With PBEsol, we obtain for carbon-site nitrogen (N_C) in Fe2CoGaC in P2/m (1-in-6 replacement) a substitution energy E_sub of -0.62 eV.
With HSE06, we obtain for molybdenum-site cadmium (Cd_Mo) in MoO3-II (1-in-8 replacement) (remark: doubtful: it includes the strain energy of another functional's geometry) a substitution energy E_sub of 10.55 eV.
Calculations on oxygen-site sulfur (S_O) (site 2 of 3) in SrHfV2O8 in C2/m (1-in-32 replacement) with r²SCAN+rVV10 (remark: doubtful: it includes the strain energy of another functional's geometry) yield a substitution energy E_sub of 2.22 eV.
With MS-PBEl, we obtain for niobium-site titanium (Ti_Nb) in NbVGe2Sb2 in P4mm (1-in-4 replacement) (remark: doubtful: it includes the strain energy of another functional's geometry) a substitution energy E_sub of -0.28 eV.
Calculations on aluminum-site tin (Sn_Al) (next to 2 Ni and 6 Ru) in Ru6NiAl7 in R-3 (1-in-14 replacement) with TM (remark: doubtful: it includes the strain energy of another functional's geometry) yield a substitution energy E_sub of 0.82 eV.
Calculations on titanium-site zirconium (Zr_Ti) in TiMoCu in P4/nmm (1-in-8 replacement) with HSE06 yield a substitution energy E_sub of 0.30 eV.
Calculations on Ga substituting for As (site 1 of 3) in CuGe3As4 in Pmn21 (1 in 16) with HSE06 yield a substitution energy E_sub of -0.24 eV.
Calculations on tantalum-site sodium (Na_Ta) (site 2 of 2) in 4Hb-TaS2 in P63/mmc (1-in-12 replacement) with r²SCAN+D3(BJ) yield a substitution energy E_sub of 3.28 eV.